formula & symmetry & system & theory & remark & result \\
\hline
dissociative electron attachment to gas-phase CFCl$_2$ yielding CFCl⁻ + Cl & - & - & B2GP-PLYP-D3(BJ)//ωB97X-D3(BJ) & not checked against measurements & thermochemical threshold energy at 0 K 1.46 eV \\
anatase TiO2 & I41/amd & Y on Ti's site, charge -1, atom: Ti with 6 O at 1.91 to 2.00 Å, 3.1 Å from the defect & r2SCAN & - & Bader charge of Ti (ground state) 2.32 e; change in the Bader charge of Ti (from the perfect crystal) -0.01 e \\
Si$_{0.5}$Ge$_{0.5}$(100)(2×1) at 1 ML H coverage (one H on each dimer atom) & - & reaction Si-H* + aniline → Si-NHPh* + H2, 1.22 nm² surface unit cell, gas-phase pressure of 10 Pa & transition-state theory on optB88-vdW//r²SCAN+rVV10 & not checked against measurements; one random arrangement of the alloy & log10 of the rate constant of desorption of the gaseous product in s⁻¹ (250 °C) 12.7 \\
first intermediate in the aqueous cleavage of the Si-N bond of Si(NH2)2-NH in the ring Si(NH2)2NH(SiH2NH) (a cluster model of silicon nitride) by acid hydrolysis with H3O⁺ & - & 3 further explicit waters, etchant at 1 mol/L, associative path; at this point: adduct & ωB97M-V/SMD//B3LYP-D4 & - & Si-N Wiberg bond order (bond to the leaving group) 0.61; intrinsic atomic orbital charge on the central Si 1.72 e; intrinsic atomic orbital charge on the leaving N -1.18 e; Si-O Wiberg bond order (new bond) 0.52 \\